Computed values

compound & space group & method & result \\
\hline
trigonal LaThTc4(0001) surface & #164 & PBE & WF 2.36 eV \\
Cs2NaInBr6 doped with trivalent molybdenum at an applied pressure of 1 GPa & - & embedded-cluster CASCI(3,5) on r2SCAN orbitals & ⁴A_2 → ²E transition energy 1.219 eV; ⁴T_2g ← ⁴A_2g absorption maximum 2.388 eV; Stokes shift energy of the ⁴T_2 level 0.484 eV; energy of the emitted photon 1.219 eV \\
Si: the Si(001) surface with 1 F, 1 Si and 1 H added, structure b19895 & - & PBEsol & energy change from the start 0.64 eV \\
monoclinic WAs2(20-1) surface & #12 & RPBE & RPBE ΔE_ads(*N) 0.55 eV; RPBE ΔE_ads(*O) 0.60 eV; difference in energy of adsorption (N minus O) at the GGA-RPBE level -0.05 eV \\
RbTl3O2F4 & Pmc21 & HSE06 & computed minimum direct band gap 2.94 eV \\
orthorhombic SrPdPb(101) surface & #62 & r2SCAN & WF 2.61 eV \\
cubic Ca3BiBr3 & #221 & r2SCAN+rVV10 & density ρ 4.14 g/cm^3; formation energy with respect to competing phases 19 meV atom⁻¹; energy of cohesion 3.81 eV atom⁻¹ \\
rhombohedral W5Zn2C4 & #160 & r2SCAN & formation enthalpy -0.06 eV atom⁻¹ \\
tetragonal Eu2PaO4Cl & #123 & r2SCAN & formation enthalpy -3.46 eV atom⁻¹ \\
Ru: the Ru(0001) surface with 1 Cu, 1 O and 1 H added, structure 2a8e36 & - & r2SCAN & energy change from the start -0.81 eV \\
tetragonal AgBe2InTe4 & #82 & r2SCAN & atomic volume 27.7 Å³ per atom \\
monoclinic RbBa3(N3)Te3 & #10 & HSE06 & computed bandgap energy 2.39 eV \\